DFT results

1. Zr$_3$Sn (Fm$\bar{3}$m, cubic), neutral Zr on the Sn site ($\mathrm{Zr_{Sn}}$), 32 atoms per supercell: DFT (PBEsol) mean outward shift of the defect site's first shell of neighbours 0.022 Å, largest shift of a host atom 0.034 Å
2. GeIn$_2$Te$_4$ (R3m, rhombohedral): r²SCAN+rVV10 lattice constant a 4.207 Å, lattice constant c 40.98 Å, density 6.444 g/cm³, mean distance to the nearest neighbour 2.893 Å, mean spacing of the layers 13.66 Å
3. Fe3Co2Pt (P2/m): EAM (force field) volume 11.5 Å³ per atom
4. Al$_4$TaNb$_3$O$_{16}$ (Immm, orthorhombic), Ge atom occupying an Al lattice site ($\mathrm{Ge_{Al}}$) (site 1 of 2), substituted fraction x = 1/4: r2SCAN meta-GGA net spin moment of the cell 1 μB, largest spin moment on one atom 0.395 μB